- FeHfGe₂ (space group P4/nmm, no. 129): DFT (r2SCAN) DOS at the Fermi level (SOC included) 0.39 per eV per atom
- Tl2CdGeSe4 (space group I-42m): r²SCAN+rVV10 volume 27 Å3/atom
- BiSc4TeSe2 (space group P2/m): DFT (r2SCAN) plasma frequency 3.22 eV, square root of the mean-square Fermi velocity 4.23 ×10⁵ m/s, electrical resistivity times electron MFP 21.5 ×10⁻¹⁶ Ω m², ω_p,min 2.42 eV, largest intraband plasma frequency 3.60 eV, resistivity × MFP along the best axis 17.6 ×10⁻¹⁶ Ω m²
- MoZrMgO₆ (space group P4₂nm, no. 102): DFT (r2SCAN) electronic band gap at the r2SCAN level without SOC 2.11 eV
- AlCu (space group Pmma, no. 51): DFT (r2SCAN) real part of the dielectric function at 633 nm -5.3, ε_2 at 633 nm 46
- Cr₄CoMgO₈ (space group F4̄3m, no. 216): r²SCAN+U n-type DOS effective mass 2.5 m_0, effective conduction band density of states (300 K) 1e+20 cm^-3, separation between the lowest conduction band and the next one of the same spin 0.12 eV, effective hole mass 8.4 m_0, hole DOS effective mass 6.5 m_0, valence-band effective DOS at 300 K 4.2e+20 cm^-3
- Cu₄Ca₂GeSb₃ (space group P4̄m2, no. 115): DFT (r2SCAN) volume 20 Å3/atom
- Sr2CeI6 (space group C2/m): r²SCAN+rVV10 plasma frequency 0.47 eV, square root of the mean-square Fermi velocity 0.86 ×10⁵ m/s, electrical resistivity times electron MFP 251 ×10⁻¹⁶ Ω m², ω_p,min 0.23 eV, largest intraband plasma frequency 0.66 eV, resistivity × MFP along the best axis 129 ×10⁻¹⁶ Ω m²
- NpTl₂Br₆ (space group P3̄1m, no. 162): r²SCAN+rVV10 mean Tl Bader volume 33.2 Å³, mean Np Bader volume 19.6 Å³, mean Br Bader volume 39.9 Å³
- W₂CrYO₈ (space group P2/c, no. 13): r²SCAN+U saturation magnetic polarisation J_s 0.41 T
- InZn₆Ag₆ (space group Immm, no. 71): DFT (r2SCAN) nearest-neighbour Zn–Zn distance 2.57 Å, Ag–Zn nearest-neighbor distance 2.74 Å, Ag–In nearest-neighbor distance 3.01 Å
- C₁₂H₁₂BF₂N₃O (space group P1̄, no. 2): hybrid DFT (HSE06) calculated E_g (direct) 3.39 eV, calculated fundamental gap including spin–orbit effects 3.37 eV
- Pd₂NiSe₆ (space group C2/m, no. 12): r²SCAN+rVV10 formation energy per atom -0.3 eV per atom
- CdLa₂O₄ (space group C2/m, no. 12): hybrid DFT (HSE06) calculated bandgap 3.7 eV
- VZrSb (space group I4/mmm, no. 139): DFT (r2SCAN) net spin moment 0.0 μB per atom
- GaTiPt₂ (space group P6₃/mmc, no. 194): DFT (r2SCAN) volume 16 Å3/atom